Simulation summary

Within r2SCAN, Tc₂Al intermetallic (I4/mmm) is found to have a shear modulus of 133 GPa and a Young's modulus of 337 GPa.

strontium tin oxide (Sr₆SnO₈) (Fm3̄m) was studied in HSE06, with a core hole and no reference, where its mean O 1s binding energy with a core hole in HSE06 equals 525.87 eV.

Li3Mg4Ga (R-3m) was studied in r2SCAN+rVV10, from the Fermi surface, where its mean plasma frequency equals 5.68 eV.

Within r2SCAN+rVV10, the (210) surface of gold antimonide (AuSb) (Fm3̄m) is found to have a work function of 4.69 eV.

The (11-2) surface of SrLaEuNbO6 (P-1) was studied in r2SCAN, where its surface energy equals 0.89 J/m2.

The (201̄) surface of platinum bismuth antimonide (Pt₂Bi₃Sb) (P2₁) was studied in r2SCAN, where its work function equals 4.51 eV.

spinel MnFe2O4 (Fd-3m) was studied in Boltzmann equation in the hybrid HSE06, where its share of the lattice thermal conductivity that is tunnelling between modes at 300 K by the Boltzmann equation in HSE06 equals 3.90 % and its mean width of the phonons, as a share of their frequency, at 300 K by the Boltzmann equation in HSE06 equals 2.49 %.

The (321) surface of Nb4Ni4Si7 (I4/mmm) (no spin) was studied in r2SCAN, where its surface energy equals 2.15 J/m2.

Within r2SCAN, Cu₂ZnSnTe₃Se (P1) (temperature: 300) is found to have a lattice thermal conductivity along c at 300 K by the Boltzmann equation in r2SCAN of 6.79 W/(m K).

Within Boltzmann equation in r2SCAN, LaVO4 (P21/c) (temperature: 300) is found to have a mean lattice thermal conductivity at 300 K by the Boltzmann equation in r2SCAN of 2.21 W/(m K), a lattice thermal conductivity in its worst direction at 300 K by the Boltzmann equation in r2SCAN of 1.94 W/(m K), a ratio of the best direction's lattice thermal conductivity to the worst's at 300 K by the Boltzmann equation in r2SCAN of 1.31, a mean width of the phonons, as a share of their frequency, at 300 K by the Boltzmann equation in r2SCAN of 3.06 % and a share of the lattice thermal conductivity that is tunnelling between modes at 300 K by the Boltzmann equation in r2SCAN of 19.41 %.

thulium yttrium oxide (TmY₁₅O₂₄) (C2) was studied in r2SCAN, where its shear modulus equals 67 GPa and its Young's modulus equals 174 GPa.

SrCuSeF (P4/nmm) was studied in r2SCAN, where its formation energy equals -2.26 eV/atom.